Formula	Symmetry	System	Theory	r_min(B–Al), charge state q = -1 [Å]	Distance of the B atom from the lattice site, charge -1 [Å]	r_min(B–Al), charge state q = -2 [Å]	Distance of the B atom from the lattice site, charge -2 [Å]
ordered AlSb0.125As0.875	#216	B atom occupying a Sb lattice site (BSb), ordered alloy	r2SCAN meta-GGA	2.09	0.05	2.07	0.02